Calculated properties

Y2Pd3P (Fmmm) by r2SCAN => electrons per atom (filled shells, Y 4d) 1.9, band centre from the Fermi level (filled shells, Y 4d) -2.67 eV, electrons per atom (filled shells, Pd 4d) 9.3, band centre from the Fermi level (filled shells, Pd 4d) -3.28 eV, electrons per atom (filled shells, P 3p) 3.8, band centre from the Fermi level (filled shells, P 3p) -3.71 eV
Ti5MoC6 (C2/m) by r2SCAN => electrons per atom (filled shells, Ti 3d) 2.7, electrons per atom (filled shells, Mo 4d) 4.8, electrons per atom (filled shells, C 2p) 3.3, band centre from the Fermi level (filled shells, C 2p) -3.70 eV
La3NiZn3 (No. 44) by r2SCAN => electrons per atom (filled shells, Zn 3d) 9.9, band centre from the Fermi level (filled shells, Zn 3d) -7.32 eV
Li2PtGa2 (No. 166) by r2SCAN => electrons per atom (filled shells, Pt 5d) 9.0, band centre from the Fermi level (filled shells, Pt 5d) -3.74 eV, electrons per atom (filled shells, Ga 4s) 1.2, band centre from the Fermi level (filled shells, Ga 4s) -6.69 eV, electrons per atom (filled shells, Ga 4p) 2.4, band centre from the Fermi level (filled shells, Ga 4p) -3.34 eV
Pt2Sb (No. 41) by r2SCAN => electrons per atom (filled shells, Pt 5d) 9.0, band centre from the Fermi level (filled shells, Pt 5d) -3.40 eV, electrons per atom (filled shells, Sb 5s) 1.7, band centre from the Fermi level (filled shells, Sb 5s) -9.89 eV, electrons per atom (filled shells, Sb 5p) 3.1, band centre from the Fermi level (filled shells, Sb 5p) -4.45 eV
santite (KB5O6(OH)4·2H2O) by r²SCAN+rVV10 => electrons per atom (filled shells, O 2p) 4.9, band centre from the valence band top (filled shells, O 2p) -2.77 eV
SnP2O6 (P21/c) by r²SCAN+rVV10 => electrons per atom (filled shells, Sn 5s) 1.7, band centre from the valence band top (filled shells, Sn 5s) -2.79 eV, electrons per atom (filled shells, Sn 5p) 1.0, band centre from the valence band top (filled shells, Sn 5p) -3.62 eV, electrons per atom (filled shells, P 3p) 1.1, band centre from the valence band top (filled shells, P 3p) -6.73 eV
LaCe2Cu2Al7 (R-3m) by r2SCAN => electrons per atom (filled shells, Ce 4f) 1.1, band centre from the Fermi level (filled shells, Ce 4f) -0.25 eV, electrons per atom (filled shells, Cu 3d) 9.7, band centre from the Fermi level (filled shells, Cu 3d) -3.58 eV, electrons per atom (filled shells, Al 3p) 2.2, band centre from the Fermi level (filled shells, Al 3p) -2.96 eV
NaEu2AlP3 (C2/m) by r2SCAN => electrons per atom (filled shells, Eu 5d) 1.5, electrons per atom (filled shells, Eu 4f) 6.9, band centre from the Fermi level (filled shells, Eu 4f) -0.29 eV, electrons per atom (filled shells, Al 3p) 1.8, electrons per atom (filled shells, P 3p) 4.0, band centre from the Fermi level (filled shells, P 3p) -3.07 eV
InZrTe (No. 129) by r2SCAN => electrons per atom (filled shells, In 5s) 1.1, band centre from the Fermi level (filled shells, In 5s) -5.56 eV, electrons per atom (filled shells, In 5p) 2.2, band centre from the Fermi level (filled shells, In 5p) -2.64 eV, electrons per atom (filled shells, Zr 4d) 3.1, band centre from the Fermi level (filled shells, Zr 4d) -2.04 eV
ZrSn2O6 (P-31m) by r2SCAN => electrons per atom (filled shells, O 2p) 5.0, band centre from the valence band top (filled shells, O 2p) -2.08 eV
C15H15NO8 (No. 2) by r²SCAN+rVV10 => electrons per atom (filled shells, N 2p) 1.9, band centre from the valence band top (filled shells, N 2p) -7.96 eV